Computed values

## wurtzite GaN (P6$_3$mc), (0001) in-plane biaxial strain of +3%
GW (G0W0@PBE) results
computed minimum direct band gap: 2.623 eV
observed: unstrained GaN (hexagonal, P63mc): band gap = 3.5 eV (0 K)

## Sr$_5$Cr$_2$VO$_{10}$ (I4mm)
PBE+U results
largest local magnetic moment (spin contribution): 2.820 Bohr magnetons

## WMoIrAg (Pmm2)
SevenNet-0 (machine-learned potential) results
remark: doubtful: it relaxed to a cell whose proportions differ from the given one's by over 8%
formation enthalpy: 0.10 eV per atom

## BiSbS2I2 (Pmn21)
PBE+D3(BJ) results
total (electronic + ionic) dielectric constant: 44.3